compound	space group	theory	remark	ΔH<sub>f</sub> [eV per atom]
TiBr<sub>2</sub>Cl	No. 40	LDA	doubtful: it includes the strain energy of another functional's geometry	-1.67
ZnOsF<sub>6</sub>	No. 143	LDA	doubtful: it includes the strain energy of another functional's geometry	-1.95
KLi<sub>2</sub>AcBi<sub>2</sub>	No. 164	PBEsol	-	-0.70
Hf<sub>2</sub>ZrS<sub>3</sub>Se<sub>3</sub>	No. 157	rVV10	-	-1.49
alpha-trizinc divanadate	-	r2SCAN+D3(BJ)-ATM	-	-2.16
Mo<sub>2</sub>Ga<sub>2</sub>C	No. 194	HSE06	-	-0.19
Hf<sub>4</sub>InGaN<sub>2</sub>	No. 187	MS-B86bl	doubtful: it includes the strain energy of another functional's geometry	-1.06
NiGaO<sub>3</sub>	No. 148	r2SCAN	-	-1.51
YFeGe<sub>2</sub>	No. 166	HSE06	not the ground state; doubtful: it includes the strain energy of another functional's geometry	-0.36
InAl<sub>2</sub>NP<sub>2</sub>	No. 119	HSE06	-	-0.53
Ta<sub>3</sub>TiPt<sub>2</sub>Al<sub>6</sub>	No. 156	PBEsol	-	-0.63
AgAu<sub>3</sub>Al<sub>4</sub>O<sub>8</sub>	No. 44	revTPSS	doubtful: it includes the strain energy of another functional's geometry	-1.92
HfSnPtS<sub>2</sub>Se<sub>4</sub>	No. 8	MACE-MPA-0+D3(BJ) (machine-learned potential)	-	-0.74
SnPt<sub>2</sub>S<sub>6</sub>	No. 12	r2SCAN+rVV10	doubtful: it includes the strain energy of another functional's geometry	-0.56
ordered Cd<sub>0.625</sub>Hg<sub>0.375</sub>Te	No. 81	PET-OMat-S (machine-learned potential)	-	-0.34
BaCuZn<sub>2</sub>	No. 166	r2SCAN+SOC	doubtful: it includes the strain energy of another functional's geometry	-0.17